Computed values

- B3GaN2P2 (Cm, #8), Si at the Ga position (Si_Ga) (3-fold site), 1 in 4: r2SCAN+D3(BJ) mean distance from the doped site to its 3 nearest neighbours 1.810 Å, change in volume per atom -0.979 %
- cubic antiperovskite Ca3OSn, S at the Sn position (S_Sn), 1 in 7: LAK (remark: doubtful: it includes the strain energy of another functional's geometry) substitution energy 0.15 eV